First-principles data

| formula | space group | method | ΔE_f [eV/atom] |
|---|---|---|---|
| Tl2MnBr4Cl | #123 | r2SCAN+U+rVV10 | -1.0 |
| NbRh5In4 | P4/mmm | r2SCAN | -0.5 |
| (NH4)2NaRh(NO2)6 | Fm-3 | r2SCAN | -0.5 |
| MgRuCuGa | F-43m | r2SCAN | -0.2 |
| NbMn4Pt | #216 | r2SCAN | -0.1 |
| SrMnFeAs2 | #119 | r2SCAN | -0.7 |
| Tl3Se2S | #71 | r2SCAN+rVV10 | -0.3 |
| La2Zn3Al | #44 | r2SCAN | -0.4 |
| BaPdSnGe2 | #107 | r2SCAN | -0.6 |
| TmTl3 | Pm-3m | r2SCAN | -0.2 |
| K6Po2O | #164 | r2SCAN+rVV10 | -1.2 |
| Rb2KVCl6 | #12 | r2SCAN+U+rVV10 | -2.0 |
| CaLaY2Fe | #123 | r2SCAN | 0.2 |
| Fr2AgCuF6 | #139 | r2SCAN | -2.2 |
| Y3Al2Si4 | #12 | r2SCAN | -0.6 |
| CaCuSbTe3 | P21/m | r2SCAN+rVV10 | -0.6 |
| Ac4PdO7 | #12 | r2SCAN | -3.1 |
| C10H16Ag2I4N4 | P-1 | r2SCAN+rVV10 | -0.1 |
| CaLaMgIn | #216 | r2SCAN | -0.4 |
| Hf2ZrTi3N6 | #12 | r2SCAN | -1.9 |
| Tl2CdSiSe4 | #121 | r2SCAN+rVV10 | -0.6 |
| FeCoSi2 | #8 | r2SCAN | -0.3 |
| Pd3BiP | #62 | r2SCAN | -0.4 |
| C28H28N2NiO2S4 | P-1 | r2SCAN+rVV10 | -0.1 |
| La12Co6Pd | Im-3 | r2SCAN | 0.0 |
| Sr3Cu2Si2 | C2/m | r2SCAN | -0.3 |
| Rb2HgCdCl6 | #87 | r2SCAN+rVV10 | -1.6 |
| AuGeP2 | #122 | r2SCAN | 0.0 |
| TaIr | #51 | r2SCAN | -0.6 |
| Y6Mg5Sn | #65 | r2SCAN | -0.3 |
| TlPHS3 | C2/m | r2SCAN | -0.4 |
| PbGa2Br2Cl2 | #12 | r2SCAN+rVV10 | -0.9 |